Within PET-OMat-S (machine-learned potential), monoclinic Mo2SSe3 (Cm) (remark: doubtful: it includes the strain energy of another functional's geometry) is found to have a relative energy vs. Pm ordering of 12.20 meV per atom.

monoclinic Ba2SrCaSe3S (C2/m) (C2/m order with 42% unlike pairs) was studied in N12 (remark: doubtful: it includes the strain energy of another functional's geometry), where its relative energy vs. Pm ordering equals 0.015 meV per atom.

monoclinic RhNiSi3Ge (Cm) was studied in optPBE-vdW (remark: doubtful: it includes the strain energy of another functional's geometry), where its relative energy vs. Pm ordering equals 8.839 meV per atom.

Within HSE, Ti3MoCo2Si2Ge (Amm2) (remark: doubtful: it includes the strain energy of another functional's geometry) is found to have a relative energy vs. Pm ordering of 48.43 meV per atom.

Within MACE-MPA-0 (machine-learned potential), triclinic Mo2Se3Te (P-1) (P-1 order with 41% unlike pairs) (remark: doubtful: it includes the strain energy of another functional's geometry) is found to have a relative energy vs. Pm ordering of -5.296 meV per atom.

Within DFT-LDA, monoclinic InBiSb2S3Te3 (Cm) (Cm order with 67% unlike pairs) (remark: doubtful: it includes the strain energy of another functional's geometry) is found to have a relative energy vs. Pm ordering of -1.107 meV per atom.